C2Sb2O6S2 in No. 15, P = 6 GPa
functional: r²SCAN+D3(BJ)
ρ: 4.077 g/cc
average nearest-neighbour interatomic distance: 1.538 angstrom
mean distance between the Sb site and its first-shell neighbors: 2.064 angstrom

Mn2Pd3Ni3 in No. 47
functional: PBEsol+SOC
net spin moment: 1.2 μB per atom